{"compound": "amorphous As2Se3", "system": "reaction As-Se + H2 → As-H + H-Se of one molecule with one As-Se bond, at one 2.42 Å bond picked as typical, with the attacked As bonded to 3 Se, and the leaving Se to 2 As at an angle of 91° to the bond, at the transition state", "method": "r2SCAN+rVV10", "remark": "a learned potential made the glass; the attacked bond doesn't fully break", "Bader charge of the attacked As [e]": 0.64, "Bader charge of the leaving Se [e]": -0.18, "Bader charge of the molecule's attacking H [e]": -0.26, "Bader charge of the transferred H [e]": 0.10}